Simulation summary

HSE06 on r2SCAN geometries run on amorphous InGaZnO4, O atom (bonded to 2 Ga and 1 Zn at 1.82 to 1.99 Å), defect-free, quenched sample 1 (remark: such values missed their lab check; a learned potential made the glass) finished: C_Q(¹⁷O) = 5.55 MHz